First-principles data

orthorhombic BiCdNaO4 (Imma) was studied in r2SCAN, where its energy above hull (E_hull) equals 16 meV atom⁻¹, its cohesive energy E_c equals 3.52 eV per atom, its mass density equals 6.41 g/cm3 and its ΔH_f (incl. SOC) equals -1.199 eV per atom.